First-principles data

formula; symmetry; system; theory; remark; result
LiGaSi₂O₆ clinopyroxene; C2/c, monoclinic; N substitutional on O, Wyckoff position 8f (0.11, 0.42, 0.14), at the chemical potential limit most favorable to the defect; r2SCAN with HSE06 band edges; The perfect crystal gains by a distortion that a defect or a carrier set off in another calculation, so it is probably unstable at 0 K, and these numbers are for the undistorted form; formation energy ΔEf with the Fermi level at the center of the bandgap 1.99 eV
monoclinic HfO2; P21/c; Mg on Hf's site next to interstitial H; DFT (r2SCAN); -; "metastable transition level ε(0/1-) measured from the VBM 0.08 eV; metastable transition level ε(2-/3-) measured from the VBM 2.74 eV"